formula  case  functional  remark  initial-state chemical shift of the In 1s binding energy from its mean in the defect-free film [eV]  initial-state In 1s core-level shift (CLS) from the same atom's binding energy in the pristine structure [eV]
low-density amorphous structure of InGaZnO4 at 5.24 grams per cubic centimetre  In atom (bonded to 5 O; 3.74 Å from the defect) at an O vacancy holding two H (charge +2; as one H on metal and a hydroxyl; the missing O was bonded to 2 Ga and 1 Zn; nearest metals Ga at 1.7 Å, Ga at 1.9 Å, In at 4.0 Å, Ga at 4.0 Å and Zn at 4.2 Å)  r²SCAN  not checked against measurements; a learned potential made the glass; without the cell's charged background, about 0.2 eV higher per unit of positive charge; with the core hole its sign may differ  -0.34  0.00